Computed values

- Li2CuVS4 (I-42m): HSE06 computed band gap 1.32 eV
- CsK2 (Fd-3m): PBEsol density 1.39 g/cm³, energy above competing phases -4 meV/atom, states at Fermi level 0.81 per eV per atom
- K3Sc7Zr3Se15 (Cm): PBEsol volume 24.8 Å³/atom
- wadeite-type Tl2TiSi3O9: r2SCAN+rVV10 volume 13.4 Å³/atom